Computed values

Ta2VB4(110) (Immm) by r2SCAN => surface energy γ 3.02 J/m2
W3Os2SiC (Fd-3m), (311) surface by PBEsol => surface energy γ 3.03 J/m2